Simulation summary

LAK on r²SCAN geometries gives an In atom (neighbours O at 2.09, 2.12, 2.12, 2.29 and 2.34 Å; nearest metal Zn at 3.10 Å; 2.35 Å from the defect) at an O vacancy (charge +1; the missing O was bonded to 2 In, 1 Ga and 1 Zn; nearest metals Ga at 1.8 Å, Zn at 2.3 Å, In at 2.4 Å, In at 3.1 Å and Ga at 3.7 Å) in InGaZnO4 in a low-density amorphous state at 5.24 g/cm³ (remark: not checked against measurements; a learned potential made the glass; the isotropic part lacks core polarization; this form is never the stable one in HSE06) an A_iso(¹¹⁵In) of 160 MHz, a principal ¹¹⁵In hyperfine coupling constant of least magnitude of 154 MHz, a ¹¹⁵In hyperfine interaction along the principal axis of second-strongest coupling of 158 MHz and a ¹¹⁵In hyperfine coupling tensor principal component (largest in magnitude) of 168 MHz.